SiHF3 adsorbed on Ir(211) was studied in detailed balance with unit sticking on rev-vdW-DF2 (remark: this method missed its lab check on binding energies), where its log10 of the rate constant for desorption in s⁻¹ at 200 °C equals 12.8, its log10 of the rate constant for desorption in s⁻¹ at 300 °C equals 13.1 and its log10 of the rate constant for desorption in s⁻¹ at 400 °C equals 13.2. Within detailed balance with unit sticking on r2SCAN+rVV10//rev-vdW-DF2, Al(CH3CH(CH2)CH3)F2 adsorbed on Al-terminated γ-TiAl(110) (remark: the same calculation in rev-vdW-DF2 missed its lab check on binding energies; the slab's lower magnetic state isn't used) is found to have a log10 of the rate constant for desorption in s⁻¹ at 200 °C of -5.9, a log10 of the rate constant for desorption in s⁻¹ at 300 °C of -1.7 and a log10 of the rate constant for desorption in s⁻¹ at 400 °C of 1.2.